Simulation summary

According to PBEsol, rhombohedral double perovskite Ba2BiTaO6 (remark: doubtful: two programs disagree under PBEsol) has a static permittivity of 92.7.

According to PBEsol, In3Au4Sn (space group Im-3m) (remark: without LO-TO splitting) has a top optical phonon of 123 cm⁻¹.

According to r²SCAN, KCaBiI6 (space group P312) has a volume of 46.9 Å³ per atom.

According to optB86b-vdW, SrPdMnSi2 (space group F222) has a density of states within about 0.4 eV of the Fermi level of 0.700 states/eV per atom, a spin polarisation near the Fermi level of -5.30 % and a largest spin moment on one atom of 2.553 μB.

At the HSE06 level, La2HfZrO7 (space group Cm) (remark: doubtful: it includes the strain energy of another functional's geometry) shows an energy of mixing from La2Zr2O7 and La2Hf2O7 in the C2/m structure of -0.040 meV/atom.

According to PBEsol, B2PAs (space group P-4m2) (pressure: 8 GPa) (remark: without LO-TO splitting) has a top optical phonon of 794 cm⁻¹.

At the HSE06 level, NbFe2In (space group Fm-3m) (ε_biax = -1% in the (110) plane) shows a calculated smallest direct gap of 1.606 eV, an energy relative to the unstrained cell of 4.042 meV/atom and a mean in-plane stress, positive in tension of -4.735 GPa.

At the HSE06 level, Y2SbSe (space group C2/m) shows a density of states within about 0.4 eV of the Fermi level of 0.339 states/eV per atom and a highest zone-centre vibration of the computed cell of 191.2 cm⁻¹.

At the r²SCAN level, HfTi2SiC4 (space group P3m1) (ε_biax = +1.6% in the (0001) plane) shows a strain normal to the (0001) plane of -1.804 %.

According to M06-2X, MgCd2ZnTe4 (space group R3m) has a calculated band gap of 4.23 eV.

According to WC, MnFeZn2 (space group Fm-3m) has a calculated band gap of 0.00 eV.

At the rSCAN level, ZrRh3B (space group Pm-3m) shows a volume of 14.0 Å³ per atom.